DFT results

Ni4(NO2)(NO3)7 (space group P1, triclinic) by r2SCAN+U+rVV10 => formation energy -0.56 eV/atom
Sr2CeIrO6 (space group P21/c, monoclinic) by r2SCAN+U => formation energy -2.71 eV/atom
Ba4Sc3TcO12 (space group Im-3m) by DFT-r2SCAN => formation energy -3.09 eV/atom
PtVO4 (space group I41md, tetragonal) by DFT-r2SCAN => formation energy -1.66 eV/atom
Li60AuNb11O60 (space group P2/m) by DFT-r2SCAN => formation energy -2.38 eV/atom
CsCl-type MgRh (space group Pm-3m, cubic) by r2SCAN+rVV10 => formation energy -0.44 eV/atom
Co2NbAl (space group P63/mmc) by DFT-r2SCAN => formation energy -0.29 eV/atom
CsRbSn2I6 (space group Pmc21, orthorhombic) by r2SCAN+rVV10 => formation energy -1.03 eV/atom